First-principles data

[r2SCAN ΔSCF on r2SCAN+rVV10 geometries] Ru(0001) slab with an ordered (2×2) overlayer of O adatoms in threefold hcp positions (¼ monolayer), N atom (bonded to 3 C and Al) of intact adsorbed AlH3(NMe3), areal coverage of 0.99 per square nanometer (remark: not checked against measurements; at best metastable, as a reacted form is lower): initial-state part of the N 1s shift (relative to N bonded to 3 C and Al in gaseous AlH3(NMe3), after adding the adsorbate-free surface's work function) = 0.36 eV
[r2SCAN ΔSCF on r2SCAN+rVV10 geometries] clean (100)-oriented TiN surface, N atom (bonded to 2 C and Hf, and to Ti of the surface; N-C 1.46 to 1.47 Å, N-Hf 2.29 Å, N-surface Ti 2.28 Å; one of 2 alike) of intact adsorbed HfCp(NMe2)3, areal coverage of 0.86 per square nanometer (remark: not checked against measurements): initial-state part of the N 1s shift (relative to N bonded to 2 C and Hf in gaseous HfCp(NMe2)3, after adding the adsorbate-free surface's work function) = 0.84 eV